Simulation summary

| formula | space group | system | functional | remark | result |
|---|---|---|---|---|---|
| Ti(N(CH3)2)2Cl2 adsorbed on Si-terminated C54-TiSi2(111) precovered with 8.8 Si per nm² | - | 1.82 nm² cell | optB88-vdW//rev-vdW-DF2 | the same calculation in rev-vdW-DF2 missed its lab check on clean surfaces; the search may have missed a lower arrangement of the layer; the clean surface's cell may differ in width; it binds differently on the clean surface | change in adsorption energy relative to the clean surface (positive = weaker binding) 0.80 eV |
| the gas-phase protolysis SiH3N(CH3)2 + PH3 → CH3N(CH3)SiH2PH2 + H2 | - | - | transition-state theory with Eckart tunneling on ωB97M-V//ωB97X-D3(BJ) | this method missed its lab check on rates | log₁₀ of the rate coefficient in cm³ molecule⁻¹ s⁻¹ at 100 °C in the high-pressure limit -45.0; log₁₀ of the rate coefficient in cm³ molecule⁻¹ s⁻¹ at 200 °C in the high-pressure limit -38.6; log₁₀ of the rate coefficient in cm³ molecule⁻¹ s⁻¹ at 300 °C in the high-pressure limit -34.4; log₁₀ of the rate coefficient in cm³ molecule⁻¹ s⁻¹ at 400 °C in the high-pressure limit -31.4 |
| baddeleyite-type hafnium oxide | - | F atom occupying an O lattice site complexed with a Lu atom occupying a Hf lattice site, on the O site with 3 Hf neighbours at a mean 2.08 Å, net spin 0 μB at charge 0 and 1 μB at charge -1 | HSE06 | depends on the cell's size; from an extrapolated curve; such values missed their lab check | Franck–Condon relaxation energy in charge state -1 after a vertical transition from charge state 0 0.76 eV; mean number of phonons emitted (Huang–Rhys factor) on relaxing in charge state -1 from the charge 0 geometry 19 |
| a-InZnO (In:Zn = 1:3) | - | O atom (bonded to 3 In; 2.84 Å from the defect) at an O vacancy (charge 0; the missing O was bonded to 1 In and 3 Zn; nearest metals In at 1.7 Å, Zn at 1.8 Å, Zn at 2.1 Å, Zn at 2.5 Å and In at 3.3 Å) | LAK on r²SCAN geometries | such values missed their lab check; a learned potential made the glass; it may ionize in a larger cell | electric quadrupole coupling constant C_Q of the O-17 nucleus 3.96 MHz |
| HfO2 in the polar orthorhombic Pca2_1 structure with La replacing 6.25% of the cations and O vacancies on 1.56% (compensating) and 1.56% (uncompensated) of the O sites | - | stress-free, one quasi-random Hf30La2O62 cell, uniform polarization reversal through the tetragonal structure | r²SCAN+rVV10 | not checked against measurements; the tetragonal structure is distorted | energy barrier to polarisation reversal, ΔEb 78.3 meV per formula unit; energy difference between the reversed and initial states at fixed dopant positions 56.5 meV per formula unit; Ps along c (ΔP/2) 43.8 μC/cm2 |
| Y-doped tetragonal (P42/nmc) HfO2 with Y on 12.5% of cation sites and compensating vacancies on 3.12% of O sites | - | clamped to the polar phase's (111) plane at -2% biaxial strain, in its own lowest orientation, one quasi-random Hf28Y4O62 cell | PBEsol | not checked against measurements; the tetragonal cell is distorted, and is tetragonal only on average | ⟨ε∞⟩ 5.03 |
| In-Ga-Zn oxide (amorphous, 5:1:6 metal atomic ratio) | - | In atom (bonded to 5 O; 3.99 Å from the defect) at an O vacancy holding two H (charge 0; as two H on metals; the missing O was bonded to 4 Zn; nearest metals Zn at 1.9 Å, Zn at 1.9 Å, Zn at 1.9 Å, Zn at 2.2 Å and Ga at 3.5 Å) | r2SCAN | not checked against measurements; a learned potential made the glass; with the core hole its sign may differ | initial-state In 1s core-level binding energy shift relative to the In average in the defect-free film 0.23 eV; initial-state ΔBE(In 1s) vs. the same atom without the defect -0.08 eV |
| α-cristobalite SiO2(101) with 4.9 Q³ silanols/nm² | - | C atom (in C6H13O3V; bonded to H, O and 2 C) of the adsorbed product of the step O-VO(OiPr)2* + H → O-VO(OiPr)(OCMe2)* + H2 (earlier: VO(OiPr)3 binds at O-H and loses OiPr as iPrOH), coverage 0.61 per nm² | PBEsol ΔSCF on r²SCAN+rVV10 geometries | its lab check passed, but had no case like this; the product may have lower forms | C 1s binding energy (referenced to the vacuum level of the adsorbate-free surface, calibrated to one measured line) 291.54 eV |
| outward diffusion of H at the Ni-terminated δ-Ni2Si(100) surface | - | axes b < a < c, the most weakly bound atom of an adsorbed layer of 9.6 H atoms/nm² (5 per cell), with the others left on the surface, from its most stable site 2.15 to 4.3 Å deep to that up to 2.15 Å deep | RPBE on rescaled rev-vdW-DF2 geometries | not checked against measurements; not the effective barrier, as the route passes a lower minimum that would trap the atom | saddle-point energy relative to the initial site, ZPE not included 0.37 eV |
| rutile tin dioxide | - | Cd atom occupying a Sn lattice site, net spin 1 μB at charge -1 and 0 μB at charge -2 | HSE06 | - | ΔQ in the one-dimensional configuration coordinate diagram (-1/-2) 1.34 amu^½ Å; largest shift in atomic position between the relaxed -1 and -2 charge states 0.09 Å |
| CH3CH2CH3* → CH3CH2CH2* + H* on Si-terminated ZrSi2(021) (c < a < b) | - | - | optB88-vdW//rev-vdW-DF2 | the same calculation in rev-vdW-DF2 missed its lab check; the barrier may be too low, as DFT didn't follow the whole path | activation energy from the adsorbed reactant 1.34 eV; ETS − E(gas-phase reactant) 0.97 eV |
| decomposition of surface-bound CH3O to surface-bound HCHO and hydrogen adatom on Rh(100) | - | - | harmonic transition-state theory on rev-vdW-DF2 | this method missed its lab check on barriers | lg(k_fwd/s⁻¹) at 200 °C 8.5; lg(k_fwd/s⁻¹) at 300 °C 9.2; lg(k_fwd/s⁻¹) at 400 °C 9.7; log10 of the backward rate constant in site⁻¹ s⁻¹ at 300 °C and unit coverages 5.1 |
| a-InGaO (In:Ga = 1:5) | - | O atom (bonded to 1 In and 2 Ga; 3.06 Å from the defect) at an O vacancy (charge +2; the missing O was bonded to 1 In and 2 Ga; nearest metals Ga at 2.2 Å, In at 2.3 Å, Ga at 2.7 Å, Ga at 2.9 Å and Ga at 3.3 Å) | HSE06 on r²SCAN geometries | such values missed their lab check; a learned potential made the glass | electric quadrupole coupling constant C_Q of the O-17 nucleus 6.79 MHz |
| In-Ga-Zn oxide (amorphous, 1:1:4 metal atomic ratio) | - | Zn atom (with a share of the trapped electrons; neighbours O at 1.96, 1.99 and 2.04 Å; nearest metal Zn at 2.48 Å; 2.11 Å from the defect) at an O vacancy with one H 3.8 Å away (charge -1; as H on metal; the missing O was bonded to 1 In, 1 Ga and 2 Zn; the metals nearest to the vacant site are Zn at 1.6 Å, In at 1.6 Å, Zn at 2.1 Å, Zn at 2.4 Å and Ga at 2.9 Å) | r²SCAN ΔSCF | not checked against measurements; a learned potential made the glass; it may ionize in a larger cell; metals trap two of the electrons, and in HSE06 such forms are almost never as stable as charge +1; without the cell's charged background, about 0.2 eV higher per unit of positive charge | XPS chemical shift ΔEb of the Zn 2p level relative to its mean in the defect-free film 0.00 eV |
| lead zirconate | Pbam | Ag atom occupying a Zr lattice site | DD-RSH-CAM | this charge state isn't settled | nearest-neighbor Ag-O distance (charge state -2) 2.13 Å; Ag off-site displacement, q = -2 0.08 Å; nearest-neighbor Ag-O distance (charge state -3) 2.22 Å; Ag off-site displacement, q = -3 0.60 Å; nearest-neighbor Ag-O distance (charge state -4) 2.28 Å; Ag off-site displacement, q = -4 0.72 Å |
| dissociation of adsorbed AlH(CH3)2 into adsorbed Al(CH3)2 and H on Al/Rh-terminated RhAl(110) with 15.8 preadsorbed Al atoms per nm² | - | 1.01 nm² cell | r²SCAN+rVV10//rev-vdW-DF2 | this method puts whole depositions too far uphill; the surface itself rearranges | reaction energy for separately adsorbed reactants and products 0.28 eV |